DFT results

formula; space group; theory; remark; result
orthorhombic Al5Fe6Mo; Immm; r2SCAN; -; resistivity times mean free path along worst axis 29.8 ×10⁻¹⁶ Ω m²
triclinic C24H30N6O6S4; P-1; r²SCAN+rVV10; -; "energy above hull 154 meV/atom; cohesive energy 4.74 eV/atom; density 1.51 g/cm³"
orthorhombic Au2Ba3Zn2; Immm; r2SCAN; -; "elastic constant (C11) 43.1 GPa; elastic constant (C12) 26.6 GPa; elastic constant (C13) 23.9 GPa; elastic constant (C22) 52.5 GPa; elastic constant (C23) 26.1 GPa; elastic constant (C33) 31.7 GPa"
tetragonal LiPSe4Zn; I-4; r²SCAN+rVV10; -; "energy above hull 23 meV/atom; cohesive energy 3.12 eV/atom; density 4.09 g/cm³"
monoclinic PrS6Sm3; P21/m; r²SCAN+rVV10; 4f levels left out; calculated band gap 1.28 eV
Fe5Ga3Ge2; Cmcm; r2SCAN; -; "elastic constant (C11) 239 GPa; elastic constant (C12) 76.2 GPa; elastic constant (C13) 68.5 GPa; elastic constant (C22) 240 GPa; elastic constant (C23) 76.8 GPa; elastic constant (C33) 195 GPa"
monoclinic Br4GaNaZn; P21/m; r²SCAN+rVV10; -; formation energy -1.06 eV per atom
hexagonal BCuNi3Sc; P6/mmm; r2SCAN; -; "unscreened plasma energy of free electrons 4.52 eV; least unscreened plasma energy over polarisations 3.76 eV; lowest plasmon 14.24 eV; plasmonic quality −ε1/ε2 at 633 nm 0.58; sunlight absorbed by an opaque piece 36 %; daylight through a 10 nm film 29 %"